Computed values

With DFT-LDA, we obtain for a zinc-blende LiCl(110) slab (3.8 Å thin film) an electron affinity of 2.1 eV. With HSE06 hybrid DFT, we obtain for a RbSb(010) slab [P2₁/c, #14] (10.7 Å thin film) an electron affinity of 2.8 eV. With sX-LDA, we obtain for a ZrF₄(001) slab [P2₁/c, #14] (11.5 Å thin film) an electron affinity of 5.3 eV. With vdW-DF2, we obtain for the (100) surface of ZnSb2 [P21/c] (9.8 Å film) an electron affinity of 3.7 eV. With HLE17, we obtain for a free-standing 2D crystal of GeBi₂S₄ [R-3m, #166] (2 monolayers) an electron affinity of 6.1 eV. With AM05, we obtain for an AuKS₃(001) slab [C2/c, #15] (13.8 Å thin film) an electron affinity of 2.7 eV. Calculations on a free-standing 2D crystal of ordered PtS₁.₅Se₀.₅ [C2/m, #12] (2 monolayers) with DFT-LDA yield an electron affinity of 4.9 eV. With HSE12s, we obtain for a Sn₂CaRb₂Se₄(100) slab [C2/m, #12] (7.7 Å thin film) an electron affinity of 2.9 eV. Calculations on a Sb atom occupying a P lattice site (site 2 of 5) in a sheet of AsP₅ (site fraction 1/25) with DFT-LDA (remark: doubtful) yield an electron affinity of 4.4 eV. Calculations on a free-standing 2D crystal of GeRhTe₃ with HSEsol yield an electron affinity of 4.2 eV. With optB88-vdW, we obtain for a SrHN(001) slab [Cmcm, #63] (10.8 Å thin film) an electron affinity of 1.7 eV. With HSE06 hybrid DFT, we obtain for a (001) film of RbNaMgO2 (about 9 Å thick (on the ordered crystal's own axes)) an electron affinity of 1.4 eV.